## gaseous SnCl3(OEt), name: trichloro(ethoxo)tin
ωB97X-D3(BJ) results
Hirshfeld atomic charge of Sn: 0.63 e
Hirshfeld net atomic charge on each chlorine: -0.15 e
net charge on the OC2H5 ligand from Hirshfeld population analysis: -0.17 e

## gaseous SnFI3⁻, doublet, anion of: fluorotriiodotin
ωB97X-D3(BJ) results
Hirshfeld atomic charge of Sn: 0.28 e
Hirshfeld atomic charge of F: -0.34 e
Hirshfeld net atomic charge on each iodine: -0.31 e
unpaired spin population on tin from Hirshfeld analysis: 0.27
unpaired spin population on fluorine from Hirshfeld analysis: 0.01
lowest integrated spin density on a single I atom (Hirshfeld partitioning): 0.23

## gaseous SnMe3(NHMe)⁻, doublet, anion of: trimethyl(methylamido)tin
ωB97X-D3(BJ) results
remark: the ion is at best metastable
Hirshfeld atomic charge of Sn: 0.24 e
lowest Hirshfeld charge on a single methyl ligand: -0.32 e
highest Hirshfeld charge on any one methyl ligand: -0.26 e
Hirshfeld charge on the methylamido ligand: -0.40 e
unpaired spin population on tin from Hirshfeld analysis: 0.49
min. Hirshfeld spin pop., single CH3 ligand: 0.02

## gaseous SnHCl2, name: dichlorohydridotin
ωB97X-D3(BJ) results
Hirshfeld atomic charge of Sn: 0.45 e
Hirshfeld atomic charge of H: -0.05 e
Hirshfeld net atomic charge on each chlorine: -0.20 e
unpaired spin population on tin from Hirshfeld analysis: 0.65
unpaired spin population on hydrogen from Hirshfeld analysis: 0.14
Hirshfeld spin density on each chlorine atom: 0.10

## gaseous Sn(OMe)4⁺, doublet, cation of: tetramethoxotin
ωB97X-D3(BJ) results
Hirshfeld atomic charge of Sn: 0.90 e
lowest Hirshfeld charge on a single methoxo ligand: -0.09 e
highest charge on one methoxido ligand from Hirshfeld population analysis: 0.36 e
unpaired spin population on tin from Hirshfeld analysis: 0.01
lowest sum of Hirshfeld atomic spin populations over one methoxido ligand: 0.01
highest Hirshfeld spin population on any one OMe ligand: 0.97

## gaseous Sn(tBu)(NMe2), name: (tert-butyl)(dimethylamido)tin
ωB97X-D3(BJ) results
Hirshfeld atomic charge of Sn: 0.29 e
Hirshfeld charge of the tBu ligand: -0.14 e
Hirshfeld (stockholder) charge on the dimethylamido moiety: -0.15 e

## gaseous SnMe(NMe2)3⁻, doublet, anion of: tris(dimethylamido)(methyl)tin
ωB97X-D3(BJ) results
Hirshfeld atomic charge of Sn: 0.40 e
Hirshfeld charge of the methyl ligand: -0.23 e
least positive Hirshfeld partial charge on a dimethylamido (NMe2) ligand: -0.42 e
maximum dimethylamido ligand charge (Hirshfeld): -0.36 e
unpaired spin population on tin from Hirshfeld analysis: 0.48
Hirshfeld spin population on the methyl ligand: 0.04

## gaseous SnCl4(NHMe2)⁺, doublet, in loosely held pieces, cation of: tetrachloro(dimethylamine)tin
ωB97X-D3(BJ) results
Hirshfeld atomic charge of Sn: 0.59 e
lowest Cl Hirshfeld atomic charge: -0.14 e
maximum Hirshfeld atomic charge q_max(Cl): -0.08 e
unpaired spin population on tin from Hirshfeld analysis: 0.00
lowest integrated spin density on a single Cl atom (Hirshfeld partitioning): 0.00
most positive spin population of an individual chlorine atom from Hirshfeld analysis: 0.01

## gaseous SnHEt2⁺, singlet, cation of: diethylhydridotin
ωB97X-D3(BJ) results
Hirshfeld atomic charge of Sn: 0.83 e
Hirshfeld charge on the terminal H atom bonded to the central Sn: -0.03 e
Hirshfeld partial charge of each Et group: 0.10 e

## gaseous SnOCl, name: chlorooxotin
ωB97X-D3(BJ) results
Hirshfeld atomic charge of Sn: 0.51 e
Hirshfeld atomic charge of O: -0.27 e
Hirshfeld atomic charge of Cl: -0.23 e
unpaired spin population on tin from Hirshfeld analysis: 0.02
unpaired spin population on oxygen from Hirshfeld analysis: 0.94
unpaired spin population on chlorine from Hirshfeld analysis: 0.04

## gaseous Sn(allyl)Me3⁺, doublet, cation of: (allyl)trimethyltin
ωB97X-D3(BJ) results
Hirshfeld atomic charge of Sn: 0.64 e
allyl Hirshfeld charge: 0.41 e
lowest Hirshfeld charge on a single methyl ligand: -0.02 e
highest Hirshfeld charge on any one methyl ligand: -0.01 e
unpaired spin population on tin from Hirshfeld analysis: 0.09
Hirshfeld spin population on the allyl ligand: 0.85

## gaseous Sn(OH)(dmap)⁻, doublet, rearranged, anion of: (1-dimethylamino-2-propoxo)(hydroxo)tin
ωB97X-D3(BJ) results
remark: the ion is at best metastable
Hirshfeld atomic charge of Sn: -0.12 e
unpaired spin population on tin from Hirshfeld analysis: 0.85

## gaseous Sn(OH)(dmamp), name: (1-dimethylamino-2-methyl-2-propoxo)(hydroxo)tin
ωB97X-D3(BJ) results
Hirshfeld atomic charge of Sn: 0.35 e
q_Hirshfeld(OH): -0.28 e
Hirshfeld charge on the 1-dimethylamino-2-methyl-2-propoxo ligand: -0.07 e

## gaseous SnCl3(NHtBu), name: (tert-butylamido)trichlorotin
ωB97X-D3(BJ) results
Hirshfeld atomic charge of Sn: 0.57 e
Hirshfeld net atomic charge on each chlorine: -0.18 e
Hirshfeld charge on the tert-butylamido ligand: -0.05 e

## gaseous SnFI2⁺, singlet, cation of: fluorodiiodotin
ωB97X-D3(BJ) results
Hirshfeld atomic charge of Sn: 0.75 e
Hirshfeld atomic charge of F: -0.22 e
Hirshfeld net atomic charge on each iodine: 0.23 e

## gaseous SnCl(OMe), name: chloro(methoxo)tin
ωB97X-D3(BJ) results
Hirshfeld atomic charge of Sn: 0.52 e
Hirshfeld atomic charge of Cl: -0.26 e
charge on the MeO ligand from Hirshfeld population analysis: -0.26 e

## gaseous SnH2(NMe3)⁻, doublet, in loosely held pieces, anion of: dihydrido(trimethylamine)tin
ωB97X-D3(BJ) results
Hirshfeld atomic charge of Sn: -0.53 e
unpaired spin population on tin from Hirshfeld analysis: 0.93

## gaseous SnMe3(SMe)⁻, doublet, anion of: (methanethiolato)trimethyltin
ωB97X-D3(BJ) results
remark: the ion is at best metastable
Hirshfeld atomic charge of Sn: 0.24 e
lowest Hirshfeld charge on a single methyl ligand: -0.29 e
highest Hirshfeld charge on any one methyl ligand: -0.25 e
Hirshfeld charge on the methanethiolato ligand: -0.46 e
unpaired spin population on tin from Hirshfeld analysis: 0.48
min. Hirshfeld spin pop., single CH3 ligand: 0.01

## gaseous SnEt3Cl⁺, doublet, cation of: chlorotriethyltin
ωB97X-D3(BJ) results
Hirshfeld atomic charge of Sn: 0.64 e
least positive Hirshfeld charge on one ethyl ligand: 0.08 e
most positive Hirshfeld charge on one ethyl ligand: 0.33 e
Hirshfeld atomic charge of Cl: -0.13 e
unpaired spin population on tin from Hirshfeld analysis: 0.16
lowest Hirshfeld spin population on one ethyl ligand: 0.05

## gaseous SnCl3(NC4H8), name: trichloro(pyrrolidino)tin
ωB97X-D3(BJ) results
Hirshfeld atomic charge of Sn: 0.58 e
lowest Cl Hirshfeld atomic charge: -0.18 e
maximum Hirshfeld atomic charge q_max(Cl): -0.17 e
Hirshfeld charge on the pyrrolidino ligand: -0.07 e

## gaseous SnCl3(NiPr2)⁻, doublet, anion of: trichloro(diisopropylamido)tin
ωB97X-D3(BJ) results
Hirshfeld atomic charge of Sn: 0.40 e
lowest Cl Hirshfeld atomic charge: -0.37 e
maximum Hirshfeld atomic charge q_max(Cl): -0.31 e
Hirshfeld charge on the diisopropylamido ligand: -0.36 e
unpaired spin population on tin from Hirshfeld analysis: 0.45
lowest integrated spin density on a single Cl atom (Hirshfeld partitioning): 0.07

## gaseous SnMe(NMe2)2⁻, singlet, anion of: bis(dimethylamido)(methyl)tin
ωB97X-D3(BJ) results
Hirshfeld atomic charge of Sn: 0.12 e
Hirshfeld charge of the methyl ligand: -0.28 e
Hirshfeld fragment charge of each dimethylamide ligand: -0.42 e

## gaseous SnCl3(StBu), name: (tert-butanethiolato)trichlorotin
ωB97X-D3(BJ) results
Hirshfeld atomic charge of Sn: 0.50 e
Hirshfeld net atomic charge on each chlorine: -0.17 e
Hirshfeld charge on the tert-butanethiolato ligand: 0.01 e

## gaseous SnMe2(CF3)⁻, singlet, anion of: dimethyl(trifluoromethyl)tin
ωB97X-D3(BJ) results
Hirshfeld atomic charge of Sn: -0.02 e
Hirshfeld charge q(CH3) of each methyl ligand: -0.28 e
Hirshfeld (stockholder) charge of the trifluoromethyl moiety: -0.41 e

## gaseous SnO2, name: tin dioxide
ωB97X-D3(BJ) results
Hirshfeld atomic charge of Sn: 0.89 e
Hirshfeld net atomic charge on each oxygen: -0.44 e

## gaseous SnMe3(SiH3)⁺, doublet, cation of: trimethyl(silyl)tin
ωB97X-D3(BJ) results
Hirshfeld atomic charge of Sn: 0.60 e
Hirshfeld charge q(CH3) of each methyl ligand: 0.01 e
total charge of the silyl moiety in the Hirshfeld scheme: 0.36 e
unpaired spin population on tin from Hirshfeld analysis: 0.28
Hirshfeld spin on each CH₃ ligand: 0.05
sum of Hirshfeld atomic spin populations over the silyl ligand: 0.58

## gaseous SnCl2(OEt)⁻, singlet, anion of: dichloro(ethoxo)tin
ωB97X-D3(BJ) results
Hirshfeld atomic charge of Sn: 0.21 e
Hirshfeld net atomic charge on each chlorine: -0.40 e
net charge on the OC2H5 ligand from Hirshfeld population analysis: -0.42 e

## gaseous Sn(iPr)(NMe2)3, name: tris(dimethylamido)(isopropyl)tin
ωB97X-D3(BJ) results
Hirshfeld atomic charge of Sn: 0.61 e
iPr group charge (Hirshfeld): -0.06 e
Hirshfeld fragment charge of each dimethylamide ligand: -0.18 e

## gaseous SnCl3(NiPr2), name: trichloro(diisopropylamido)tin
ωB97X-D3(BJ) results
Hirshfeld atomic charge of Sn: 0.57 e
lowest Cl Hirshfeld atomic charge: -0.19 e
maximum Hirshfeld atomic charge q_max(Cl): -0.17 e
Hirshfeld charge on the diisopropylamido ligand: -0.04 e

## gaseous Sn(NMe2)2⁺, doublet, cation of: bis(dimethylamido)tin
ωB97X-D3(BJ) results
Hirshfeld atomic charge of Sn: 0.57 e
least positive Hirshfeld partial charge on a dimethylamido (NMe2) ligand: 0.02 e
maximum dimethylamido ligand charge (Hirshfeld): 0.41 e
unpaired spin population on tin from Hirshfeld analysis: 0.01
lowest Hirshfeld group spin population among the N(CH3)2 ligands: 0.03
max. Hirshfeld spin on one NMe2 ligand: 0.95

## gaseous SnCl3(NH2), name: amidotrichlorotin
ωB97X-D3(BJ) results
Hirshfeld atomic charge of Sn: 0.60 e
lowest Cl Hirshfeld atomic charge: -0.18 e
maximum Hirshfeld atomic charge q_max(Cl): -0.16 e
net Hirshfeld charge on the amido (NH2) group: -0.09 e

## gaseous SnMe3(NH2)⁺, doublet, cation of: amidotrimethyltin
ωB97X-D3(BJ) results
Hirshfeld atomic charge of Sn: 0.67 e
Hirshfeld charge q(CH3) of each methyl ligand: 0.00 e
net Hirshfeld charge on the amido (NH2) group: 0.35 e
unpaired spin population on tin from Hirshfeld analysis: 0.02
Hirshfeld spin on each CH₃ ligand: 0.02
sum of Hirshfeld atomic spin populations over the amido ligand: 0.94